Computed values

With DFT-PBEsol, we obtain for Y on Nb's site in Nb [Im-3m] (remark: this method makes the host too soft in shear; this method missed its lab check) a formation energy sensitivity to equibiaxial tensile strain in the (110) plane, ∂E_form/∂ε of -47 meV/% and a dE_f/dε (uniaxial stress ∥ [100], tensile ε > 0) of -29 meV/%.
With DFT-r2SCAN, we obtain for Ga on As's site next to Zn on Ga's site in zinc-blende GaAs [F-43m] (charge -1) a 3-atom average of the As net atomic charge (Bader) at 5.1 Å from the defect center of -0.66 e.
With DFT-r2SCAN, we obtain for a P monovacancy neighboring a C atom occupying a P lattice site (V_{P}–C_{P}) in InP (charge +2, Cs symmetry, local vibrational mode: the 2nd highest of 3) a harmonic vibrational wavenumber of 539 cm^-1, a harmonic mode frequency ω (64-site supercell, Brillouin zone sampled at one point) of 544 cm^-1 and a vibrational frequency in the harmonic approximation with the defect's C labelled as ¹³C rather than ¹²C of 519 cm^-1.
With LAK on r2SCAN geometries, we obtain for a Ga atom (bonded to 4 O; 3.89 Å from the defect) at an O vacancy with one H 2.6 Å away (charge -1; as H on metal; the missing O was bonded to 4 Ga; the metals nearest to the vacant site are Ga at 1.5 Å, Ga at 1.8 Å, Ga at 2.3 Å, Ga at 2.3 Å and Ga at 3.3 Å) in non-crystalline Ga₂O₃ (remark: such values missed their lab check; a learned potential made the glass; metals trap two of the electrons) a ⁷¹Ga NMR quadrupolar coupling parameter C_Q of 13.7 MHz.
With r2SCAN with semicore states, we obtain for a Zn atom (bonded to 4 O at 1.96 to 2.03 Å) in amorphous ternary oxide containing indium and zinc in a mole ratio of 1 to 5 (non-defective cell, melt-quench realization 4) (remark: such values missed their lab check; a learned potential made the glass) a ⁶⁷Zn quadrupolar coupling constant C_Q of -20.8 MHz.
With ωB97M-V/SMD//B3LYP-D4, we obtain for the aqueous cleavage of the Zr-O bond of Zr(OH)3-OZr(OH)3 (a cluster model of ZrO2) by H3PO4 (1 further explicit water, etchant at 1 mol/L, a path on which the metal first binds the new group) (remark: this method missed its lab check; includes the metal's uptake of water; the metal may hold too few waters; forms with a further bridge, which can be much lower, were left out) an E_rel(Int3) vs. separated reactants, bond unbroken, new non-aqua group on the metal of -183.8 kJ/mol, an electronic energy of TS4 (Zr–O bond cleavage) relative to the separated reactants of -144.0 kJ/mol and an electronic energy of the product complex relative to the isolated reactants of -142.1 kJ/mol.
With DFT-r2SCAN, we obtain for interstitial He at the 90° Shockley partial in Ge [Fd-3m] (Burgers vector 1/6⟨112⟩, line along ⟨110⟩, glide plane (111), core structure: glide set, with the single-period reconstruction, one defect per 16.1 Å of line) (remark: this method missed its lab check in Si; the clean core has a lower form, which was corrected for) a segregation energy to the dislocation with EF at VBM + 0.02 eV, sign chosen so that positive means attraction of 0.32 eV and a segregation energy to the dislocation with EF at VBM + 0.25 eV, sign chosen so that positive means attraction of 0.32 eV.
Calculations on a gain peak (mostly the Si-O stretch of O bonded to Mg and Si) in the infrared difference spectrum (after less before, reacting groups only, field normal to the surface, 20 cm-1 line width) of the step Mg-O-H* + Hf(NMe2)4 → Mg-O-Hf(NMe2)3* + HNMe2 (earlier: MgCp2 binds at O-H and loses Cp as CpH, then H2O replaces the grafted group's Cp with OH, releasing CpH) on hydroxylated α-cristobalite SiO₂(101) (single silanols, 4.9 OH/nm²) (1.6 nm² supercell) with r2SCAN+rVV10 (remark: not checked against measurements; other bonds also changed, which the equation doesn't show; the product may have lower forms) yield a gain in integrated IR intensity per cell, taken as that of one line of matching height of 120 km/mol.